First-principles data

1. pristine p(2×2)-reconstructed Si(100) with buckled dimers, Si atom (bonded to H and 3 N) of intact adsorbed SiH(NMe2)3, coverage = 0.85/nm2: PBEsol ΔSCF on r²SCAN+rVV10 geometries (remark: its lab check passed, but had no case like this; at best metastable, as a reacted form is lower) E<sub>B</sub>(Si 2p3/2) (adsorbate-free surface E<sub>vac</sub> = 0, calibrated to one experimental line) 107.79 eV, binding energy offset of the silicon 2p3/2 photoemission peak from the substrate's own peak 3.45 eV